According to scalar-relativistic Hartree-Fock, a neutral Co atom interacting with a neutral Os atom in vacuum (lowest electronic state found, relative to the separate atoms) (remark: not checked against measurements) has an interatomic potential at 0.8 Å of 404.7 eV and an interatomic potential at 0.9 Å of 235.6 eV.

According to DFT (r2SCAN), interstitial N at the coincidence interface of Si-terminated CoSi2(111) with Si-terminated 3C-SiC(111) (one solute atom per 1.10 nm², matched at 9:13 surface cells, rotated by 13.9°, SiC strained by 1.5% and 1.5%) (remark: not checked against measurements; an idealized interface, with no sites tried inside the SiC) has an E_seg at the most stable site, relative to a bulk CoSi2 interstitial site (negative = bound) of -2.27 eV.